Calculated properties

rhombohedral In3Ga2As4Sb in R3m, zinc substituting for gallium (site 2 of 2), 1 in every 8 substituted; MACE-MPA-0 (machine-learned potential); substitution energy E_sub: 0.02 eV